amorphous oxide with a metal composition of In:Ga:Zn = 2:1:1, Zn atom (bonded to 3 O; to 4 O without the defect; 1.85 Å from the defect) at an O vacancy (charge 0; the missing O was bonded to 2 In and 2 Zn; nearest metals Zn at 1.6 Å, Zn at 1.9 Å, In at 2.1 Å, In at 2.5 Å and Ga at 3.4 Å)
functional: LAK on r2SCAN geometries
remark: such values missed their lab check; a learned potential made the glass
nuclear quadrupole coupling constant C_Q of ⁶⁷Zn: 10.6 MHz

low-density non-crystalline InGaZnO4 (mass density 5.24 g/cm³), Zn atom (bonded to 4 O; 2.41 Å from the defect) at interstitial H (charge +1; as a hydroxyl; nearest metals Zn at 2.4 Å, Zn at 2.4 Å, In at 2.7 Å, In at 2.7 Å and In at 2.7 Å)
functional: r²SCAN
remark: such values missed their lab check; a learned potential made the glass
nuclear quadrupole coupling constant C_Q of ⁶⁷Zn: 18.9 MHz
asymmetry parameter of the nuclear quadrupole interaction: 0.76

amorphous oxide with a metal composition of In:Ga:Zn = 1:1:2, Zn atom (bonded to 4 O at 1.91 to 2.14 Å), defect-free, quenched sample 2
functional: r2SCAN with semicore states
remark: such values missed their lab check; a learned potential made the glass
nuclear quadrupole coupling constant C_Q of ⁶⁷Zn: -19.9 MHz

non-crystalline In-Zn oxide of metal composition In:Zn = 1:3, Zn atom (bonded to 4 O; 3.91 Å from the defect) at an O vacancy holding one H (charge -1; as H on metal; the missing O was bonded to 1 In and 3 Zn; nearest metals Zn at 2.0 Å, Zn at 2.1 Å, Zn at 2.4 Å, In at 2.5 Å and Zn at 3.1 Å)
functional: HSE06 on r2SCAN geometries
remark: such values missed their lab check; a learned potential made the glass; it may ionize in a larger cell; metals trap two of the electrons, and in HSE06 such forms are almost never as stable as charge +1; includes a lasting rearrangement of the glass
nuclear quadrupole coupling constant C_Q of ⁶⁷Zn: -15.8 MHz

amorphous oxide with a metal composition of In:Ga:Zn = 1:1:4, Zn atom (bonded to 4 O; 3.47 Å from the defect) at an O vacancy (charge 0; the missing O was bonded to 1 In, 1 Ga and 2 Zn; nearest metals Ga at 1.6 Å, Zn at 1.7 Å, In at 2.4 Å, Zn at 2.6 Å and Zn at 3.3 Å)
functional: r²SCAN
remark: such values missed their lab check; a learned potential made the glass
nuclear quadrupole coupling constant C_Q of ⁶⁷Zn: 20.4 MHz
asymmetry parameter of the nuclear quadrupole interaction: 0.79

amorphous oxide with a metal composition of In:Ga:Zn = 1:3:6, Zn atom (bonded to 5 O at 1.87 to 2.23 Å), defect-free, quenched sample 1
functional: r²SCAN
remark: such values missed their lab check; a learned potential made the glass
nuclear quadrupole coupling constant C_Q of ⁶⁷Zn: -22.5 MHz
asymmetry parameter of the nuclear quadrupole interaction: 0.37

amorphous In-Ga-Zn oxide (In:Ga:Zn = 5:1:3), Zn atom (bonded to 4 O at 1.94 to 2.24 Å), defect-free, quenched sample 4
functional: r²SCAN
remark: such values missed their lab check; a learned potential made the glass
nuclear quadrupole coupling constant C_Q of ⁶⁷Zn: 25.1 MHz
asymmetry parameter of the nuclear quadrupole interaction: 0.32

non-crystalline In-Zn oxide of metal composition In:Zn = 5:1, Zn atom (bonded to 5 O at 1.98 to 2.35 Å), defect-free, quenched sample 1
functional: r2SCAN with semicore states
remark: such values missed their lab check; a learned potential made the glass
nuclear quadrupole coupling constant C_Q of ⁶⁷Zn: -16.0 MHz

non-crystalline In-Zn oxide of metal composition In:Zn = 1:5, Zn atom (bonded to 4 O at 1.89 to 2.05 Å), defect-free, quenched sample 2
functional: LAK on r2SCAN geometries
remark: such values missed their lab check; a learned potential made the glass
nuclear quadrupole coupling constant C_Q of ⁶⁷Zn: -27.8 MHz

amorphous In-Ga-Zn oxide (In:Ga:Zn = 3:1:1), Zn atom (bonded to 4 O; 2.91 Å from the defect) at interstitial H (charge +1; as a hydroxyl; nearest metals In at 2.6 Å, Zn at 2.7 Å, In at 2.7 Å, Ga at 2.7 Å and In at 2.8 Å)
functional: LAK on r2SCAN geometries
remark: such values missed their lab check; a learned potential made the glass; the sign means little, as η is near 1
nuclear quadrupole coupling constant C_Q of ⁶⁷Zn: 16.0 MHz

non-crystalline In-Zn oxide of metal composition In:Zn = 2:1, Zn atom (neighbours O at 2.04, 2.04, 2.07 and 2.20 Å; H at 1.72 Å; nearest metal Zn at 2.86 Å; 1.72 Å from the defect) at an O vacancy holding two H (charge +2; as one H on metal and a hydroxyl; the missing O was bonded to 2 In and 2 Zn; nearest metals In at 2.0 Å, Zn at 2.1 Å, In at 2.7 Å, Zn at 3.3 Å and Zn at 3.4 Å)
functional: LAK on r2SCAN geometries
remark: such values missed their lab check; a learned potential made the glass
nuclear quadrupole coupling constant C_Q of ⁶⁷Zn: -15.0 MHz
asymmetry parameter of the nuclear quadrupole interaction: 0.43

amorphous oxide with a metal composition of In:Ga:Zn = 5:1:6, Zn atom (bonded to 5 O; 2.70 Å from the defect) at interstitial H (charge -1; as a hydroxyl; nearest metals In at 2.5 Å, In at 2.6 Å, Zn at 2.6 Å, Zn at 2.7 Å and In at 2.9 Å)
functional: r²SCAN
remark: such values missed their lab check; a learned potential made the glass; it may ionize in a larger cell; metals trap two of the electrons, and in HSE06 such forms are almost never as stable as charge +1; includes a lasting rearrangement of the glass
nuclear quadrupole coupling constant C_Q of ⁶⁷Zn: -14.0 MHz
asymmetry parameter of the nuclear quadrupole interaction: 0.80